First-principles data

With r²SCAN, we obtain for Sc2TaNbPd12 in I4/mmm a mean atomic volume of 15.5 Å³ per atom.
With r²SCAN, we obtain for monoclinic Sn₂SiTe₂SeS in Cm a mean atomic volume of 35.2 Å³ per atom.